Computed values

Al_Zn near the a-HfO2/a-InGaZn4O7 interface, 6.8 Å into the a-InGaZn4O7 from interface 1 | HISS (remark: one site in one model; shallow levels aren't counted) | stable charge across the gap of amorphous InGaZn4O7: 1 e
interstitial H near the interface of amorphous Al2O3 on amorphous InGaZn4O7, 3.9 Å into the amorphous Al2O3 from interface 1, bonded to 1 O at charge +1, bonded to 2 Al at charge -1 | HISS (remark: one site in one model; shallow levels aren't counted) | stable charge across the gap of amorphous InGaZn4O7: 1 e